DFT results

crystal	symmetry	system	method	remark	result
the gas-phase dissociation ZrOI2 → ZrOI + I	-	-	PBE0-D3(BJ)//ωB97X-D3(BJ)	not checked against measurements	bond cleavage energy at 0 K 3.62 eV
substrate-free HfO2 film with a thickness of 8 cation layers, cut parallel to the (101) plane of the polar Pca21 crystal	-	bulk P ∥ c, 1×2 cell, 3 × [F⁻(ads) on the +P face, substitutional F_O on the −P face] per 73 Å² cell	r2SCAN+rVV10	not checked against measurements; includes the effect of the field from its faces' net charge	surface excess energy per unit area, averaged over the top and bottom surfaces and referenced to the crystal and free HF and H2O at 0 K 1.142 J m-2; ΔE vs. bulk m-phase (P21/c) and free HF and H2O at 0 K 369.1 meV per cation; reaction energy per pair of surface charges added to the bare film, consuming HF and releasing H2O (negative = favorable) -3.718 eV
Al(CH3)2Cl2* → Al(CH3)2Cl* + Cl* on the Al-terminated θ-CuAl2(001) surface	-	-	rev-vdW-DF2	this method puts whole depositions too far uphill	surface reaction energy ΔE, each adsorbate in its own cell 0.01 eV
amorphous Si3N4 with surface densities of 4.3 NH2 and 4.3 NH per nm²	-	reaction N-H* + Ru(tmm)(CO)3 → N-Ru(CO)3(tmm·H)* (Ru(tmm)(CO)3 = tricarbonyl(trimethylenemethane)ruthenium) at a full inhibitor layer of 1,2,4-triazole (bound by triazole + NH2* → C2H2N3* + NH3; 3.4 per nm²), less one molecule per cell,, 1.16 nm² surface unit cell	ωB97M-V//r2SCAN+rVV10	not checked against measurements; its edge-sharing tetrahedra may be unusually reactive; one patch of a glass that a learned potential made; the slab has a lower form	transition-state energy relative to the separated reactants 1.12 eV; surface reaction barrier starting from the adsorbed state 1.98 eV; TS energy on the inhibited surface relative to that on the uninhibited surface, each at its best site 0.57 eV; ΔE, separated reactants → adsorbed products 0.11 eV
HfSiO4	I41/amd	In on Hf's site	DD-RSH-CAM	a lower state may be missing; a charge may not be stable; this method missed its lab check on levels	emission bandwidth at room temperature for electron capture by a center of charge 0 0.85 eV
gaseous Ir(PMe3)	-	name: (trimethylphosphine)iridium	ωB97M-V//ωB97X-D3(BJ)	a ground state's spin is unsure; more diffuse functions might bind the anion more; the ion is at best metastable	proportion of Ir 5d character in the extra electron's orbital in the optimised anion structure 98 %; RMS orbital radius of the additional electron in the relaxed negative ion 1.2 Å
NiAl (CsCl prototype), Σ5 (310)[001] symmetric tilt GB, Ti on Ni site	-	Ni-site substitution at the site of greatest compression, GB area per solute 0.78 nm²	DFT-r2SCAN	not checked against measurements	E_seg relative to a substitutional site in bulk NiAl (negative if bound) -0.29 eV
the second transition state in the aqueous oxidation of the Si-Si bond of Si(SiH3)F2-SiH3 (a cluster model of silicon) by H2SO5	-	3 further explicit waters, etchant at 1 mol/L, its parts already together, multistep oxidation; at this point: Si-O forms, Si-Si breaks, O-O breaks and H transfer	B3LYP-D4/C-PCM	-	Si-Si bond distance (bond to the leaving group) 2.414 Å; imag. freq. (abs. value) 392 1/cm